Simulation summary

At the r2SCAN+U level, NiGa$_7$Mo$_8$O$_{32}$ [Fmm2, No. 42] shows a theoretical density of 5.94 g/cc and an E$_{hull}$ (compound itself excluded from the hull) of 33 meV atom⁻¹. According to r2SCAN+rVV10, α-tetraphosphorus pentasulfide has a theoretical density of 2.20 g/cc, an E$_{hull}$ (compound itself excluded from the hull) of 8 meV atom⁻¹ and a cohesive energy of the solid of 3.48 eV per atom. As measured, it has a density of 2.17 g/cm³ (α). According to r²SCAN, MnFe$_3$In$_2$ [Cmmm, No. 65] has a theoretical density of 8.15 g/cc, an E$_{hull}$ (compound itself excluded from the hull) of 189 meV atom⁻¹, a cohesive energy of the solid of 3.51 eV per atom and a N(E$_F$) of 0.49 per eV per atom. At the r2SCAN+D4 level, Li$_4$OI$_2$ [I4/mmm, No. 139] shows a theoretical density of 3.80 g/cc and an E$_{hull}$ (compound itself excluded from the hull) of 29 meV atom⁻¹. At the r2SCAN+rVV10 level, SrPd$_2$In [P6$_3$/mmc, No. 194] shows a theoretical density of 7.42 g/cc, an E$_{hull}$ (compound itself excluded from the hull) of 25 meV atom⁻¹, a cohesive energy of the solid of 4.04 eV per atom and a N(E$_F$) of 0.43 per eV per atom. At the r2SCAN+rVV10 level, AgIn$_2$SbTe$_2$ [Cm, No. 8] shows a theoretical density of 5.80 g/cc, an E$_{hull}$ (compound itself excluded from the hull) of 26 meV atom⁻¹ and a cohesive energy of the solid of 2.96 eV per atom. At the r²SCAN level, Ta$_2$MnFe$_3$ [P6$_3$/mmc, No. 194] shows a theoretical density of 12.01 g/cc, an E$_{hull}$ (compound itself excluded from the hull) of 28 meV atom⁻¹, a cohesive energy of the solid of 5.58 eV per atom and a N(E$_F$) of 0.77 per eV per atom. According to r²SCAN, K$_2$Ba$_3$Br$_8$ [C2, No. 5] (spin-paired calculation) has a theoretical density of 3.94 g/cc and a cohesive energy of the solid of 3.75 eV per atom. According to r²SCAN, Hf$_3$Si [Cmcm, No. 63] (spin-paired calculation) has a theoretical density of 11.73 g/cc, a cohesive energy of the solid of 6.45 eV per atom and a N(E$_F$) of 0.707 per eV per atom. According to r²SCAN, TbPt2CuGa2 [Cmmm] has a theoretical density of 12.33 g/cc, an E$_{hull}$ (compound itself excluded from the hull) of 68 meV atom⁻¹ and a N(E$_F$) of 0.53 per eV per atom. At the r²SCAN level, AuBe15Ge16P32 [P-4] shows a theoretical density of 3.65 g/cc, an E$_{hull}$ (compound itself excluded from the hull) of 20 meV atom⁻¹, a cohesive energy of the solid of 3.91 eV per atom and a N(E$_F$) of 0.17 per eV per atom. At the r²SCAN level, TlCu$_2$TaS$_4$ [Ama2, No. 40] shows a theoretical density of 5.65 g/cc, an E$_{hull}$ (compound itself excluded from the hull) of 0 meV atom⁻¹ and a cohesive energy of the solid of 4.47 eV per atom. According to r²SCAN, CsSb$_3$O$_8$ [C2/c, No. 15] has a theoretical density of 4.62 g/cc, an E$_{hull}$ (compound itself excluded from the hull) of 84 meV atom⁻¹ and a cohesive energy of the solid of 4.11 eV per atom. According to r²SCAN, Rh$_2$CdGa [P4/mmm, No. 123] has a theoretical density of 10.84 g/cc, an E$_{hull}$ (compound itself excluded from the hull) of -18 meV atom⁻¹, a cohesive energy of the solid of 4.21 eV per atom and a N(E$_F$) of 0.32 per eV per atom. According to r2SCAN+rVV10, LiDySe$_2$ [R$\bar{3}$m, No. 166] has a theoretical density of 5.97 g/cc and an E$_{hull}$ (compound itself excluded from the hull) of -64 meV atom⁻¹. According to r²SCAN, ScTi$_3$N$_4$ [Cmmm, No. 65] has a theoretical density of 5.15 g/cc, an E$_{hull}$ (compound itself excluded from the hull) of 11 meV atom⁻¹, a cohesive energy of the solid of 6.64 eV per atom and a N(E$_F$) of 0.38 per eV per atom. According to r²SCAN, ZrCoGe [Pnma, No. 62] has a theoretical density of 7.90 g/cc, an E$_{hull}$ (compound itself excluded from the hull) of -53 meV atom⁻¹, a cohesive energy of the solid of 5.45 eV per atom and a N(E$_F$) of 0.64 per eV per atom. According to r²SCAN, ordered MgTe$_{0.5}$Se$_{0.5}$ [R3m, No. 160] has a theoretical density of 3.56 g/cc, an E$_{hull}$ (compound itself excluded from the hull) of 31 meV atom⁻¹ and a cohesive energy of the solid of 3.29 eV per atom. At the r2SCAN+rVV10 level, CsTmZnSe3 [Cmcm] shows a theoretical density of 5.76 g/cc and an E$_{hull}$ (compound itself excluded from the hull) of -34 meV atom⁻¹. Measurements on it find a density of 5.711 g/cm³ (orthorhombic, 153 K, X-ray density from lattice parameters). According to r2SCAN+rVV10, chalcopyrite ZnGeP2 [I-42d] has a theoretical density of 4.21 g/cc, an E$_{hull}$ (compound itself excluded from the hull) of -46 meV atom⁻¹ and a cohesive energy of the solid of 3.49 eV per atom. In experiments on it, the density is 4.17 g/cm³ (chalcopyrite). According to r2SCAN+rVV10, Cu2ZnSiTe2S2 [C2] has a theoretical density of 5.19 g/cc and a cohesive energy of the solid of 3.64 eV per atom. At the r2SCAN+rVV10 level, potassium dititanate [C2/m, No. 12] shows a theoretical density of 3.05 g/cc, an E$_{hull}$ (compound itself excluded from the hull) of 12 meV atom⁻¹ and a cohesive energy of the solid of 5.83 eV per atom. According to optB86b-vdW, ScTeSe$_4$ [C2/m, No. 12] has a theoretical density of 5.24 g/cc, an E$_{hull}$ (compound itself excluded from the hull) of 103 meV atom⁻¹ and a N(E$_F$) of 0.49 per eV per atom. According to r²SCAN, HfRh$_3$Ge$_2$ [P6$_3$/mmc, No. 194] has a theoretical density of 11.56 g/cc, an E$_{hull}$ (compound itself excluded from the hull) of 9 meV atom⁻¹, a cohesive energy of the solid of 5.86 eV per atom and a N(E$_F$) of 0.26 per eV per atom. At the r2SCAN+rVV10 level, Ga2Te5 [I4/m] shows a theoretical density of 5.87 g/cc, an E$_{hull}$ (compound itself excluded from the hull) of -15 meV atom⁻¹ and a cohesive energy of the solid of 2.94 eV per atom. In the lab, Ga2Te5 (I4/m) shows a density of 5.85 g/cm³ (tetragonal, single crystal, directly measured density). According to r²SCAN, Zr$_2$Tc [Cmcm, No. 63] has a theoretical density of 7.91 g/cc, an E$_{hull}$ (compound itself excluded from the hull) of -7 meV atom⁻¹, a cohesive energy of the solid of 6.19 eV per atom and a N(E$_F$) of 0.67 per eV per atom. According to r²SCAN, PtAgBi$_2$ [P$\bar{3}$m1, No. 164] has a theoretical density of 12.16 g/cc, an E$_{hull}$ (compound itself excluded from the hull) of 59 meV atom⁻¹ and a N(E$_F$) of 0.34 per eV per atom. At the r2SCAN+rVV10 level, Cd$_2$SnGeAs$_4$ [I$\bar{4}$, No. 82] shows a theoretical density of 5.62 g/cc, an E$_{hull}$ (compound itself excluded from the hull) of 3 meV atom⁻¹ and a cohesive energy of the solid of 2.96 eV per atom. According to r²SCAN, LuCo$_3$ [Pm$\bar{3}$m, No. 221] has a theoretical density of 10.54 g/cc, an E$_{hull}$ (compound itself excluded from the hull) of 285 meV atom⁻¹, a cohesive energy of the solid of 4.51 eV per atom and a N(E$_F$) of 0.69 per eV per atom. According to r²SCAN, AgCdInPo$_3$ [Cm, No. 8] has a theoretical density of 7.05 g/cc, an E$_{hull}$ (compound itself excluded from the hull) of 24 meV atom⁻¹, a cohesive energy of the solid of 2.39 eV per atom and a N(E$_F$) of 0.01 per eV per atom. At the r²SCAN level, Cu$_2$GeSeS$_2$ [Imm2, No. 44] shows a theoretical density of 4.90 g/cc, an E$_{hull}$ (compound itself excluded from the hull) of 2 meV atom⁻¹ and a cohesive energy of the solid of 3.73 eV per atom. According to LDA, Y4Si3 [I-43d] has a theoretical density of 4.59 g/cc, an E$_{hull}$ (compound itself excluded from the hull) of 45 meV atom⁻¹ and a N(E$_F$) of 0.11 per eV per atom.